| Formula | Symmetry | System | Method | Remark | Result |
|---|---|---|---|---|---|
| MgAc2O4 | I4/mmm | neutral O vacancy (next to 2 Mg), 35-atom cell, from the pure elements | DFT (LDA) | doubtful: it includes the strain energy of another functional's geometry | ΔEf 6.71 eV |
| tetragonal CaBaTe4 | P4/nbm, tetragonal | - | DFT-HSE06 | - | unit-cell edge length a 7.013 Å; lattice constant c 8.537 Å; theoretical density 5.440 g/cm3; mean NN distance 3.000 Å; Ba–neighbour distance averaged over the 8 closest atoms 3.575 Å |
| tetragonal RhMnHf2 | P4/mmm, tetragonal | neutral Rh(Mn) defect, 32 atoms per supercell | DFT-PBEsol | - | density of states N(E) averaged over approximately EF ± 0.4 eV 0.524 states/eV per atom |
| tetragonal Ni3RuY4 | P4/mmm, tetragonal | - | PET-OMat-S (machine-learned potential) | - | enthalpy of formation -0.37 eV per atom |
| orthorhombic OsMn4Ge | Cmmm, orthorhombic | - | DFT-HSE06 | - | net magnetization 2.51 μB per atom |
| monoclinic TaSc2MgN4 | P2/m, monoclinic | - | HISS | - | density of states N(E) averaged over approximately EF ± 0.4 eV 0.123 states/eV per atom |
| Fe2Pd6Cu | Fmmm | (001) surface, 11.6 Å film | DFT-PBEsol | - | net magnetization 0.95 μB per atom |
| YPtPdIn | P63mc | - | r2SCAN+SOC | - | density of states N(E) averaged over approximately EF ± 0.4 eV 0.516 states/eV per atom |
| SnGeSe4 | P21/m | sheet, 2 layers | HSE03 | - | theoretical band gap 0.66 eV |
| ScHf2Pt2 | P4/mbm | neutral Sc vacancy, 30-atom cell, from the pure elements | DFT-PBEsol | - | ΔEf 2.51 eV |
| tetragonal Ni2Co5Fe | I4/mmm, tetragonal | (100)-oriented surface, d_slab = 5.2 Å | DFT-HSE06 | - | net magnetization 1.86 μB per atom |
| tetragonal PtIr5 | P4/mmm, tetragonal | (110)-oriented surface, d_slab = 7.7 Å | DFT-r2SCAN | doubtful | density of states N(E) averaged over approximately EF ± 0.2 eV 1.401 states/eV per atom |
| monoclinic Cd2Pb4Se3Te3 | Cm, monoclinic | neutral Vac(Te) defect (site 3 of 3), 36 atoms per supercell, pure elements as reference | DFT-r2SCAN | - | ΔEf 2.08 eV |
| D022 niobium trialuminide | - | Sb(Al) defect (site 1 of 2), 1-in-27 replacement | DFT-r2SCAN | - | unit-cell edge length a 3.851 Å; lattice constant c 8.621 Å; mean distance between the dopant and its 12 nearest neighbours 2.880 Å; ΔV/V (per-atom volumes) 1.394 % |
| Zn2LaMg2 | - | (100)-oriented film, ≈9-Å-thick layer with the outermost La substituted by Y, indices in the ordered crystal's lattice basis | HISS | - | E_vac − EF 3.49 eV |
| hexagonal Ga3RuY3Ge2 | P-62m, hexagonal | (10-10)-oriented surface, d_slab = 11.9 Å | DFT-r2SCAN | - | E_vac − EF 3.11 eV |